{"formula": "TiMo3N4", "sg": "P-3m1", "case": "B substituting for N (next to 3 Mo and 3 Ti), under +2% of biaxial strain in the (0001) plane, 25% B", "xc": "PBEsol+SOC", "density of states within about 0.4 eV of the Fermi level [states/eV per atom]": 0.440}
{"formula": "LiTlGe", "sg": "P6_3mc", "xc": "WC", "density of states within about 0.4 eV of the Fermi level [states/eV per atom]": 0.200}
{"formula": "HfZr2TiN4", "sg": "Cmmm", "xc": "DFT-PBE", "density of states within about 0.4 eV of the Fermi level [states/eV per atom]": 0.387}
{"formula": "RuNiAl2", "sg": "P4/mmm", "case": "Fe_Ni center, Fe doping level: 25%", "xc": "DFT-PBEsol", "density of states within about 0.4 eV of the Fermi level [states/eV per atom]": 0.499}
{"formula": "CrTaSe4", "sg": "Pmn2_1", "xc": "DFT (LDA)", "density of states within about 0.4 eV of the Fermi level [states/eV per atom]": 0.438, "spin polarisation near the Fermi level [%]": 15.11, "largest spin moment on one atom [μB]": 2.370}
{"formula": "CrTi5ZrN7", "sg": "I4mm", "case": "Fe_Ti center (site 5 of 5), Fe doping level: 20%", "xc": "DFT-PBEsol", "density of states within about 0.4 eV of the Fermi level [states/eV per atom]": 0.520, "spin polarisation near the Fermi level [%]": -17.68, "net spin moment of the cell [μB]": 4.055, "largest spin moment on one atom [μB]": 1.887}
{"formula": "HfZr2N3", "sg": "I4/mmm", "case": "neutral N vacancy (next to 1 Hf and 5 Zr), 30-atom cell", "xc": "DFT-PBE", "density of states within about 0.4 eV of the Fermi level [states/eV per atom]": 0.332}
{"formula": "Hf3W3Sb2", "sg": "R32", "case": "Ge_Sb center, Ge doping level: 25%", "xc": "DFT-PBEsol", "density of states within about 0.4 eV of the Fermi level [states/eV per atom]": 0.600}
{"formula": "zincblende SnGe", "case": "Bi_Sn center, 1/16 substitution", "xc": "DFT-r2SCAN", "density of states within about 0.4 eV of the Fermi level [states/eV per atom]": 0.120}
{"formula": "NbVCO", "sg": "R3m", "case": "P_C center, P doping level: 14.3%", "xc": "DFT-r2SCAN", "density of states within about 0.4 eV of the Fermi level [states/eV per atom]": 0.478}
{"formula": "hexagonal close-packed metallic lithium", "xc": "DFT-r2SCAN", "density of states within about 0.4 eV of the Fermi level [states/eV per atom]": 0.437}
{"formula": "Hf2IrPtSi2", "sg": "Pmc2_1", "case": "neutral Va_Si center (site 2 of 2), 24-atom supercell", "xc": "DFT-PBEsol", "density of states within about 0.4 eV of the Fermi level [states/eV per atom]": 0.503}
{"formula": "Ni3Fe", "sg": "P4/mmm", "case": "ε_biaxial = +2.4%, strain plane (001)", "xc": "revPBE", "density of states within about 0.4 eV of the Fermi level [states/eV per atom]": 0.802, "spin polarisation near the Fermi level [%]": -59.62, "largest spin moment on one atom [μB]": 2.852, "experiment": "unstrained Ni3Fe (Cu3Au type, Pm-3m): ordered moment = 2.97 μB (for Fe, ordered, neutron diffraction)"}
{"formula": "Hf3CN2", "sg": "P-3m1", "case": "neutral Va_Hf center (next to 3 C and 3 N), 24-atom supercell", "xc": "DFT-PBE", "density of states within about 0.4 eV of the Fermi level [states/eV per atom]": 0.163}
{"formula": "CsCl-type SrCd", "xc": "DFT (LDA)", "density of states within about 0.4 eV of the Fermi level [states/eV per atom]": 0.680}
{"formula": "V3Cr", "sg": "Fm-3m", "case": "Zr_V center (next to 4 Cr and 4 V), 1/24 substitution", "xc": "DFT-r2SCAN", "density of states within about 0.4 eV of the Fermi level [states/eV per atom]": 1.343}
{"formula": "In2TeSe", "sg": "P4/mmm", "xc": "DFT-r2SCAN", "density of states within about 0.4 eV of the Fermi level [states/eV per atom]": 0.378, "energy of mixing from InTe and InSe in the Fm-3m structure [meV/atom]": 25.11}
{"formula": "Ta5NbN3", "sg": "Cm", "case": "P substituting for N (site 2 of 2), 1 in 9", "xc": "AM05", "density of states within about 0.4 eV of the Fermi level [states/eV per atom]": 0.414}
{"formula": "Ti2NbAl9", "sg": "P-1", "xc": "DFT-r2SCAN", "density of states within about 0.4 eV of the Fermi level [states/eV per atom]": 0.337}
{"formula": "Li4Rh2ZnPb", "sg": "R3m", "case": "neutral Va_Li center (site 4 of 4), 32-atom supercell", "xc": "DFT-PBEsol", "density of states within about 0.4 eV of the Fermi level [states/eV per atom]": 0.355}
{"formula": "B1 lanthanum monoselenide", "case": "neutral Va_Se center, 32-atom supercell", "xc": "DFT-r2SCAN", "density of states within about 0.4 eV of the Fermi level [states/eV per atom]": 0.619}
{"formula": "Fe4Co", "sg": "I4/m", "xc": "revPBE", "density of states within about 0.4 eV of the Fermi level [states/eV per atom]": 0.604, "spin polarisation near the Fermi level [%]": -15.41, "largest spin moment on one atom [μB]": 2.543}
{"formula": "TaWS3Se", "sg": "P3m1", "xc": "rev-vdW-DF2", "density of states within about 0.4 eV of the Fermi level [states/eV per atom]": 0.358}
{"formula": "In2GaAs2Sb", "sg": "P-3m1", "case": "neutral Va_Sb center, (0001) biaxial strain ε = -0.8% (indexed on the ordered crystal's axes), 24 atoms per cell", "xc": "DFT-PBE", "density of states within about 0.4 eV of the Fermi level [states/eV per atom]": 0.441}
{"formula": "InGaNAs", "sg": "R3m", "case": "neutral Va_In center, 28-atom supercell", "xc": "PBE+D3", "density of states within about 0.4 eV of the Fermi level [states/eV per atom]": 0.214}
{"formula": "PdPt5Ga2", "sg": "I4/mmm", "xc": "DFT-PBE", "density of states within about 0.4 eV of the Fermi level [states/eV per atom]": 0.656}
{"formula": "HfMoWTiO8", "sg": "Pmmm", "xc": "DFT-PBE", "density of states within about 0.4 eV of the Fermi level [states/eV per atom]": 0.479, "spin polarisation near the Fermi level [%]": 34.73, "largest spin moment on one atom [μB]": 1.454}
{"formula": "Ge4Si3C", "sg": "P3m1", "case": "Sn substituting for Ge (site 3 of 4), 1 in 16", "xc": "DFT-PBEsol", "density of states within about 0.4 eV of the Fermi level [states/eV per atom]": 0.138}
{"formula": "NbW2MoSe8", "sg": "P-6m2", "xc": "rev-vdW-DF2", "density of states within about 0.4 eV of the Fermi level [states/eV per atom]": 0.217}
{"formula": "Ba3P", "sg": "P-31m", "case": "K_Ba center, 1/18 substitution", "xc": "r²SCAN+SOC", "density of states within about 0.4 eV of the Fermi level [states/eV per atom]": 0.989}
{"formula": "MoP", "sg": "P3m1", "case": "Sb substituting for P, 1 in 18", "xc": "DFT (LDA)", "density of states within about 0.4 eV of the Fermi level [states/eV per atom]": 0.392}
{"formula": "Ta2VC3", "sg": "I4/mmm", "case": "Nb_Ta center, Nb doping level: 25%", "xc": "DFT-PBEsol", "remark": "doubtful: the k-mesh, or the interpolation on it, may be too coarse", "density of states within about 0.4 eV of the Fermi level [states/eV per atom]": 0.451}